Calculated properties

MgLa2FeS6 (No. 148); GGA-PBEsol; total magnetic moment per atom 0.18 μB/atom
Ca2CdO3 (No. 71), lattice fixed to that of Ca2MgO3; GGA-PBEsol; Hill-averaged shear modulus GH 80.32 GPa; E_VRH 209.1 GPa; ν_VRH 0.302; longitudinal sound velocity vl (polycrystalline) 7.207 km/s; polycrystalline shear wave velocity 3.840 km/s